Task: estimate the DFT-r2SCAN result for Al3 La1 S6 (space group R3, no. 146).
Answer: net magnetization 0.00 μB/atom

Q: What does r2SCAN+rVV10 give for LiYMgBr6 (space group P312)?
A: The net magnetization is 0.00 μB/atom.

Task: estimate the DFT-r2SCAN result for BaTh(BO3)2 (space group R-3).
Answer: net magnetization 0.00 μB/atom

Task: estimate the DFT-PBEsol result for Be3 Ti2 Zn1 (space group R-3m, no. 166).
Answer: net magnetization 0.36 μB/atom

Q: What does DFT-r2SCAN give for Mo3 Nb1 (space group Fm-3m, no. 225)?
A: The net magnetization is 0.00 μB/atom.

Task: estimate the DFT-r2SCAN result for RbLi2Re3O12 (space group R-3).
Answer: net magnetization 0.00 μB/atom

Task: estimate the DFT-r2SCAN result for Os1 Y2 (space group I4/mmm, no. 139).
Answer: net magnetization 0.00 μB/atom

Q: What does r2SCAN+D4 give for Bi1 Br3 La2 O3 (space group P21/m, no. 11)?
A: The net magnetization is 0.00 μB/atom.

Task: estimate the DFT-r2SCAN result for Fe1 Nb1 Si1 (space group Pnma, no. 62).
Answer: net magnetization 0.00 μB/atom

Task: estimate the DFT-r2SCAN result for Ca1 Li2 Zn1 (space group Fm-3m, no. 225).
Answer: net magnetization 0.00 μB/atom

Task: estimate the DFT-r2SCAN result for Cs1 Cu1 K2 Si4 (space group Ama2, no. 40).
Answer: net magnetization 0.00 μB/atom

Q: What does r2SCAN+rVV10 give for Ca1 Cl4 Hg1 (space group Pc, no. 7)?
A: The net magnetization is 0.00 μB/atom.

Q: What does r2SCAN+rVV10 give for KSn3SbTe5 (space group R3m)?
A: The net magnetization is 0.00 μB/atom.

Q: What does DFT-r2SCAN give for Hf6Be22B (space group Fm-3m)?
A: The net magnetization is 0.00 μB/atom.

Task: estimate the DFT-PBEsol result for Th2IrN2 (space group I4/mmm).
Answer: net magnetization 0.00 μB/atom

Task: estimate the rev-vdW-DF2 result for PbSn2I6 (space group R-3m).
Answer: net magnetization 0.00 μB/atom

Q: What does r2SCAN+rVV10 give for C2 Ir1 Y2 (space group I4/mmm, no. 139)?
A: The net magnetization is 0.00 μB/atom.

Task: estimate the DFT-PBEsol result for Sb3 Sr1 (space group Pm-3m, no. 221).
Answer: net magnetization 0.00 μB/atom

Q: What does vdW-DF3-opt2 give for Hg2 P2 Se6 (space group C2/m, no. 12)?
A: The net magnetization is 0.00 μB/atom.

Task: estimate the DFT-r2SCAN result for LiAlF4 (space group P4/mmm).
Answer: net magnetization 0.00 μB/atom

Task: estimate the DFT-r2SCAN result for Cu1 Nb4 Ti1 (space group P4/nmm, no. 129).
Answer: net magnetization 0.00 μB/atom

Task: estimate the rev-vdW-DF2 result for sulfur dioxide (space group Aea2, no. 41).
Answer: net magnetization 0.00 μB/atom

Q: What does DFT-r2SCAN give for Ba2 Pt1 Rh3 (space group R-3m, no. 166) (remark: the magnetic order is undecided)?
A: The net magnetization is 0.09 μB/atom.

Task: estimate the DFT-r2SCAN result for Au2 Cd1 Th2 (space group P4/mbm, no. 127).
Answer: net magnetization 0.00 μB/atom